DFT results

| formula | space group | case | functional | remark | result |
|---|---|---|---|---|---|
| Ga₂Mn₂Se₅ | P3̄m1 | ultrathin sheet, 1-layer | DFT-LDA | not the ground state | electronic DOS in a window of about ±0.2 eV centered on the Fermi energy 0.284 states/eV per atom; largest atomic spin magnetic moment 4.077 Bohr magnetons |
| InRh₃ | I4/mmm | Ni dopant on a Rh site (Ni(Rh)) (site 2 of 2), x_Ni = 16.7% | DFT-LDA | doubtful: the smearing may have much effect on the result | cell spin magnetic moment 0.000 Bohr magnetons; largest atomic spin magnetic moment 0.000 Bohr magnetons |
| GaBa₄Ge₇ | P6̄m2 | - | HISS+SOC | - | electronic DOS in a window of about ±0.4 eV centered on the Fermi energy 0.439 states/eV per atom |
| ZrTiNb2Mn8 | P3m1 | - | AM05 | doubtful: it includes the strain energy of another functional's geometry | formation enthalpy -0.23 eV per atom |
| BiIrSc | F4̄3m | - | DFT (PBEsol) | - | cell volume per atom 21.9 A^3/atom |
| In₂ZnRh₄Fe | P4/mmm | neutral vacancy on the In sublattice (V(In)) (site 1 of 2), 32 atoms/cell | PBEsol+DMFT | - | largest paramagnetic-state d-shell local moment at long times 3.024 Bohr magnetons; maximum equal-time d-shell moment 3.147 Bohr magnetons |
| orthorhombic perovskite AlScO₃ | - | Se dopant on an O site (Se(O)) (site 2 of 2), site fraction 1/24 | DD-RSH-CAM | - | calculated largest E_g near the Fermi energy 6.708 eV; calculated energy of the lowest unoccupied state relative to the highest occupied state 6.708 eV |
| LaRhGa | P4/nmm | neutral H interstitial, 24-atom cell | SOGGA | - | electronic DOS in a window of about ±0.4 eV centered on the Fermi energy 0.672 states/eV per atom |